First-principles data

1. the gas-phase dissociation InCl2(OPh) → InCl2 + OPh: r2SCAN-D4//ωB97X-D3(BJ) (remark: not checked against measurements) energy required to break the bond at T = 0 K 2.02 eV
2. gas-phase dissociation NiF(acac) → Ni(acac) + F, acac: acetylacetonato: PBE0-D3(BJ)//ωB97X-D3(BJ) (remark: not checked against measurements) energy required to break the bond at T = 0 K 4.60 eV